Calculated properties

compound, space group, system, method, remark, result
cubic K2SiH6, -, "O replacing H (O_{H}), on 1 of 24 sublattice sites", HSE06, "doubtful: the moment doesn't fit the electron count, so bands are partly filled on this k-mesh", calculated widest DOS gap near the Fermi level EF 2.967 eV; calculated energy gap between occupied and unoccupied states 0.000 eV; total magnetic moment per cell 0.803 Bohr magnetons; maximum atom-resolved spin moment 0.109 Bohr magnetons
Ta4SiSe8, F-43m, -, PET-MAD-S 1.6 (machine-learned potential), -, formation energy from the elements -0.8 eV/atom
CdIn2O4, I41/amd, "Ca substituting for Cd, 1 in 4", B1WC, -, calculated widest DOS gap near the Fermi level EF 2.505 eV; calculated energy gap between occupied and unoccupied states 2.505 eV
Zr2Ir6B, Fm-3m, -, HSE06, -, density of states N(E) averaged over approximately EF ± 0.2 eV 0.295 states/eV per atom